formula; space group; system; method; remark; result
single layer of SnS-type SnS; -; at -4% biaxial strain, in a form with the cell's two metals shifted opposite ways, on the polar form's lattice; r²SCAN+rVV10; not checked against measurements; total-energy difference E − E(polar) 33.51 meV per 4-atom cell
process e⁻ + HfCl(OH)3 → HfCl(OH)2⁻ + OH (DEA, gas phase); -; -; r²SCAN-D4//ωB97X-D3(BJ); not checked against measurements; thermochemical reaction threshold ΔE(0 K) 4.94 eV
a-InGaZnO4 cooled at a rate of 3 × 10¹² K/s; -; "Zn atom (neighbours O at 1.89, 1.98 and 2.00 Å; nearest metal Ga at 2.78 Å; 2.04 Å from the defect) at an O vacancy (charge +1; the missing O was bonded to 1 Ga and 2 Zn; nearest metals Ga at 1.5 Å, Zn at 2.0 Å, Zn at 2.0 Å, Ga at 2.9 Å and Ga at 3.0 Å)"; r²SCAN; "not checked against measurements; a learned potential made the glass; the isotropic part lacks core polarization; this form is never the stable one in HSE06"; "contact hyperfine coupling to the Zn-67 nucleus 80.0 MHz; ⁶⁷Zn hyperfine coupling A_xx (smallest-magnitude principal value) 72.0 MHz; intermediate-magnitude ⁶⁷Zn A-tensor principal component 74.0 MHz; largest-magnitude principal value of the ⁶⁷Zn hyperfine tensor 94.0 MHz"
a-In–Ga–Zn–O with cation ratio In:Ga:Zn = 1:1:2; -; "O atom (bonded to 2 In, 1 Ga and 1 Zn; 3.99 Å from the defect) at interstitial H (charge +1; as a hydroxyl; nearest metals Zn at 2.5 Å, Zn at 2.6 Å, Zn at 2.6 Å, Zn at 2.9 Å and Zn at 3.0 Å)"; r²SCAN; "not checked against measurements; a learned potential made the glass; includes a lasting rearrangement of the glass; without the cell's charged background, about 0.2 eV higher per unit of positive charge; with the core hole its sign may differ"; "initial-state oxygen 1s core-electron binding energy minus its mean value in the film without defects -0.03 eV; initial-state O 1s core-level shift (CLS) from the same atom's binding energy in the pristine structure 0.09 eV"
the (21-34) twin boundary in WC-type MoP; -; -; r²SCAN; -; largest interstitial void radius, measured to the nearest nucleus 2.18 angstrom
amorphous SiO2 with 4.1 OH/nm²; -; SiH3(NSi2H6) adsorbed, A = 1.45 nm² per cell; transition-state theory on r²SCAN+rVV10; "not checked against measurements; one patch of a glass that a learned potential made; the slab has a lower form"; "Arrhenius E_des for intact molecular desorption at 250 °C 0.57 eV; log10 of the pre-exponential for desorption of the adsorbed molecule without reaction, in s⁻¹, at 250 °C 17.4; base-10 logarithm of the rate constant for desorption of the intact molecule in s⁻¹ at 150 °C 10.5; base-10 logarithm of the rate constant for desorption of the intact molecule in s⁻¹ at 250 °C 11.8; base-10 logarithm of the rate constant for desorption of the intact molecule in s⁻¹ at 350 °C 12.7"
protonolysis reaction Al(CH3)3(g) + HCl(g) → Al(CH3)2Cl(g) + CH4(g); -; -; ωB97M-V//ωB97X-D3(BJ); -; "Eckart transmission coefficient for the highest-energy transition state at 100 °C 1; Eckart transmission coefficient for the highest-energy transition state at 200 °C 1; Eckart transmission coefficient for the highest-energy transition state at 300 °C 1; Eckart transmission coefficient for the highest-energy transition state at 400 °C 0.99"
Lu-substituted ZnO (P63mc, Zn-site dopant fraction 6.25%, dopant concentration 2.6×10²¹ cm⁻³); -; without spin-orbit coupling, periodic arrangement of neutral dopant atoms, undoped bulk r2SCAN cell dimensions; HSE06 on r²SCAN geometries; this method missed its lab check; "rigid-band blue shift of the absorption edge of the undoped host at the same electron density 1.999 eV; Drude effective mass of the dopant-free host with as many conduction electrons, modelled with rigid bands 0.550 m₀; unscreened plasmon energy of the undoped host at matched electron density in the rigid-band approximation (RBA) 2.57 eV"
β-ZrF4(100); -; reaction ZrI2* + 2 F* → Zr vacancy + ZrF2I2(g) at a top Zr atom (originally bonded to 6 F), 1.54 nm² cell; RPBE//r²SCAN+rVV10; not checked against measurements; energy cost of releasing the etch product from the surface into the gas phase -0.25 eV
rutile germanium dioxide; No. 136; N replacing O (NO), charge +2, spin 1/2, about C1 symmetry, nucleus: Ge with 5 O at 1.83 to 1.91 Å and 1 N at 2.04 Å, 2.04 Å from the atom with the most spin; DD-PBE0 on HSE06 geometries; this charge is never the stable one; "C_Q(⁷³Ge) 14.7 MHz; Voronoi atomic spin population ρ -0.004 electrons"
isolated neutral Tc–Rh diatomic system; -; lowest state found, φ defined by V(r) = (Z_1Z_2e²/4πε_0r)φ(r); scalar-relativistic r²SCAN; not checked against measurements; "screening function at an interatomic distance of 0.3 Å 0.122; screening function at an interatomic distance of 0.35 Å 0.0979; screening function at an interatomic distance of 0.4 Å 0.0774; screening function at an interatomic distance of 0.45 Å 0.0615; screening function at an interatomic distance of 0.5 Å 0.0499; screening function at an interatomic distance of 0.6 Å 0.0341"
tBuNH2 adsorbed on a free monolayer of MoS2; -; undissociated, 0.72 molecules/nm²; r²SCAN+rVV10; -; smallest interatomic distance between non-bonded adsorbate N and surface S atoms 3.26 angstrom
titanium nitride; No. 225; B dopant at an N lattice site, cation-plane coherent TB on (111),; PBEsol on r²SCAN geometries; "not checked against measurements; the reference site may not be converged"; "segregation energy at the site closest to the fault plane (negative = bound) -0.003 eV; ΔE_seg (most favorable site near the fault, negative = segregation favored) -0.036 eV"
Cu–I bond cleavage in adsorbed CuI on Cu(111), leaving Cu* and I*; -; -; harmonic transition-state theory on optB88-vdW//rev-vdW-DF2; the same calculation in rev-vdW-DF2 missed its lab check on barriers; "log10 of the forward rate constant in s⁻¹ at 200 °C 11.0; log10 of the forward rate constant in s⁻¹ at 300 °C 11.2; log10 of the forward rate constant in s⁻¹ at 400 °C 11.4; base-10 logarithm of the per-site reverse rate constant in s⁻¹ at 300 °C and unit coverages 11.6; log10 of the reaction probability per gas-surface collision at 300 °C 0.0"
polar o-ZrO2 co-doped on the cation sublattice with Ga (6.25%) and Ta (6.25%); -; zero pressure, single Zr28Ga2Ta2O64 SQS realization, uniform (no nucleation or domain walls) switching via Pbcm with through-plane O displacement past the cations; PBEsol; not checked against measurements; "polarisation switching barrier 127.4 meV per formula unit; E_reversed − E_initial (dopants fixed in place) 3.3 meV per formula unit; half the switched polarization along c 72.1 μC cm⁻²"
Hf(OiPr)4 adsorbed on hydroxylated anatase TiO2(001), with 4.7 terminal OH per nm²; -; undissociated, 0.39 molecules/nm²; ωB97M-V//r²SCAN+rVV10; "not checked against measurements; distant slab atoms move, so it may depend on the cell's size; the real surface's reconstruction is left out; counts from the monomer, though the vapour can be largely dimers"; electronic adsorption energy ΔE_ads, exothermic negative -3.20 eV
extra Rh atom in organosilicate glass (SiCOH) with one methyl group to each Si; -; lowest-energy site per supercell, averaged over supercells; PBEsol on r²SCAN geometries; "not checked against measurements; the glass is a bond-switching model; this method may prefer other sites"; "double donor level (+2/+1) above E_v 0.25 eV; donor level (+1/0) above E_v 1.75 eV"
bare Ir(111); -; "surface Ir atom (bonded to 9 Ir, and to Pt of the adsorbate; level with the adsorbate-free surface's top heavy atom; one of 3 alike) beside the adsorbed product of the step Pt(MeCp)Me3 → Pt(MeCp)Me2* + Me*, coverage 0.98 per nm²"; PBEsol ΔSCF on r²SCAN+rVV10 geometries; "its lab check passed, but had no case like this; the product may have lower forms"; "BE(Ir 4f7/2) relative to the Fermi edge with single-line experimental calibration 60.38 eV; iridium 4f7/2 core-electron binding energy shift (ΔCEBE) from the same level in the substrate -0.43 eV"
gaseous AlMe2I; -; name: iododimethylaluminium; ωB97M-V without VV10//ωB97X-D3(BJ); -; permanent dipole moment 2.12 D
molybdenum; No. 229; Br on a lattice site (BrMo); PBEsol + defect scattering theory; -; Δρ_0/c in the dilute limit 7.56 μΩ cm per at.%
a-In–Ga–Zn–O with cation ratio In:Ga:Zn = 5:1:3; -; nearest metal to an H on metal at interstitial H (charge -1); r²SCAN ΔSCF; "not checked against measurements; a learned potential made the glass; without the cell's charged background, about 0.2 eV higher per unit of positive charge; some sites include a lasting rearrangement of the glass; most sites probably have a lower form"; "mean In 3d core-level binding-energy shift over 9 In sites (relative to the In mean in the defect-free film) -0.21 eV; ΔE_B(In 3d) relative to the In average in the defect-free film (minimum of 9 In sites) -0.49 eV; In 3d core-level shift (CLS) from the mean In 3d BE of the defect-free film, maximum across the 9 sites that are In 0.02 eV; mean Zn 2p core-level binding-energy shift over 7 Zn sites (relative to the Zn mean in the defect-free film) -0.12 eV; ΔE_B(Zn 2p) relative to the Zn average in the defect-free film (minimum of 7 Zn sites) -0.30 eV; Zn 2p core-level shift (CLS) from the mean Zn 2p BE of the defect-free film, maximum across the 7 sites that are Zn 0.14 eV"
the aqueous oxidation of the Si-B bond of SiH2(OH)-BH3⁻ (a cluster model of boron-doped silicon) by peracetic acid; -; 3 further explicit waters, etchant at 1 mol/L, one-step oxidation; r²SCAN-D4/SMD//B3LYP-D4; "this method missed its lab check; the change with temperature is unreliable"; decadic logarithm of the Eyring–Polanyi rate per bond in s⁻¹ at 80 °C with etchant at 1 mol dm⁻³ 3.6
C2H5OH* on an otherwise adsorbate-free W(110) facet; -; undissociated, 0.88 molecules/nm²; RPA@PBEsol//r²SCAN+rVV10; not checked against measurements; electronic adsorption energy ΔE_ads, exothermic negative -0.85 eV
WC; P-6m2; free-standing 1.06 nm diameter [0001] nanowire, 24 atoms per repeat, as W12C12; PBEsol on rescaled r²SCAN geometries; not checked against measurements; "energy per atom relative to the bulk crystal at 0 K 0.918 eV per atom; excess energy normalized by the nominal surface area at 0 K 3.76 J/m2"